Computed values

Within HSE06, Ga₂AgPt₂ (P3̄m1, no. 164) is found to have a bulk modulus of 141 GPa.
CuPtY₂ (Amm2, no. 38) was studied in PBEsol, where its formation energy equals -0.77 eV/atom.
GaInCdSe₂Te₂ (C2, no. 5) was studied in HSE06, where its formation energy equals -0.60 eV/atom.
Within optB88-vdW, W₃Nb₂Ta (P4/mmm, no. 123) is found to have a volume of 17.0 Å³/atom.
AlCoRu (Cmcm, no. 63) (under biaxial strain of -1.6% in the (001) plane) was studied in r²SCAN+rVV10, where its density of states within about 0.2 eV of the Fermi level equals 0.680 states/eV per atom, its spin polarisation near the Fermi level equals -44.98 %, its largest spin moment on one atom equals 2.045 μB, its energy relative to the unstrained cell equals 8.473 meV/atom and its mean in-plane stress, positive in tension equals -6.499 GPa.
In5NAs3Sb (R3m) (at 2 GPa) was studied in SevenNet-0 (machine-learned potential), where its volume equals 26.7 Å³/atom.
AlCo₂FeC (P4/mmm, no. 123) (under biaxial strain of -1% in the (100) plane) was studied in r2SCAN (remark: without LO-TO splitting), where its highest zone-center phonon equals 741 cm-1.
In2SnTeO8 (Cmmm) was studied in PBEsol, where its bulk modulus equals 168 GPa.
Cd₂OS (P3m1, no. 156) (at 1.5 GPa) was studied in PBEsol, where its lowest optical phonon at the zone centre (negative if imaginary) equals 36.95 cm⁻¹.
Within HSE06, AgRbO₂ (Pmmm, no. 47) (using the KAgO₂ cell parameters) is found to have a theoretical band gap of 2.47 eV.
Ta2NbRu6Pt3 (C2/m) (at 4 GPa) was studied in HSEsol, where its theoretical band gap equals 0.00 eV.
ordered InGa₀.₅Al₀.₅O₃ (P6̄m2, no. 187) (at 5 GPa) was studied in r2SCAN, where its lattice constant a equals 3.268 Å, its lattice constant c equals 11.88 Å, its density equals 6.385 g/cm³, its mean distance to the nearest neighbour equals 1.946 Å, its shortest distance from O to its first shell of neighbours equals 1.852 Å and its longest distance from O to its first shell of neighbours equals 2.167 Å.
Rb2H2Se (C2/c) (on the lattice of Rb2H2Te) was studied in DD-RSH-CAM, where its theoretical smallest direct gap equals 4.838 eV.
AgGaCl₄ (silver tetrachlorogallate) (I4̄, no. 82) was studied in HSE06, where its theoretical smallest direct gap equals 4.985 eV.
ordered HgS₀.₂Se₀.₈ (R3m, no. 160) was studied in PET-OMAD-S (machine-learned potential), where its formation energy equals -0.19 eV/atom.
Within PBEsol, Fe4Ga3 (I4/mmm) is found to have a bulk modulus of 153 GPa.
Within PBEsol+DMFT, ordered Hf₀.₂₅Zr₀.₂₅Ti₀.₅N (I4/mmm, no. 139) is found to have a largest lasting moment of a d shell in the paramagnet of 0.148 μB, a largest instantaneous moment of a d shell of 1.455 μB and a mass enhancement of the quasiparticles of 1.191.
AgLa₂NaTe₄ (P2/m, no. 10) was studied in MACE-MPA-0 (machine-learned potential), where its lowest optical phonon at the zone centre (negative if imaginary) equals -40.14 cm⁻¹.
WMo2 (P-1) (+1.5% biaxial strain in the (010) plane) was studied in PET-MAD-S 1.6 (machine-learned potential), where its volume equals 16.2 Å³/atom.
Within r2SCAN, ZnLaPt2Al2 (P-3m1) is found to have a lowest optical phonon at the zone centre (negative if imaginary) of 61.92 cm⁻¹.
MgCd2ZnSe4 (P3m1) was studied in PBEsol, where its hole mass (harmonic mean over directions) equals 0.279 m_e, its shear modulus (Hill average) equals 16.57 GPa, its Young's modulus (Hill average) equals 44.98 GPa, its elastic constant C11 equals 74.78 GPa and its elastic constant C12 equals 43.03 GPa.
ordered Na₂AgBr₀.₅Cl₂.₅ (Cmmm, no. 65) was studied in r²SCAN+D3(BJ)-ATM, where its mean electronic relative permittivity equals 3.146 and its long-wavelength refractive index (mean over directions) equals 1.774.
Ga₂ScLa (P4/mmm, no. 123) (+1% [001] uniaxial strain, lateral dimensions fixed) was studied in PET-MAD-S 1.6 (machine-learned potential), where its lowest optical phonon at the zone centre (negative if imaginary) equals 74.09 cm⁻¹.
Within r2SCAN, hexagonal lanthanum oxide ([11̄00], [0001] shear strain component = +3.6%) is found to have an energy relative to the unstrained cell of 4.316 meV/atom and a shear stress of 2.346 GPa.